First-principles data

Compound  System  Method  Remark  Mean interatomic distance of the Si-O bonds to the surface [angstrom]  Mean net Bader charge of the largest adsorbed fragment per molecule [e]  Change in the cell's dipole moment from the uninhibited surface (positive if its positive end points outward) [e Å]
OH-terminated amorphous SiO2 (4.1 OH nm⁻²)  inhibitor layer of (diethylamino)trimethylsilane (bound by SiMe3(NEt2) + H* → SiC3H9* + C4H11N), 1.45 nm² cell, 0.7 molecules per nm²  r²SCAN+rVV10  one patch of a glass that a learned potential made; the slab has a lower form  1.65  0.89  0.07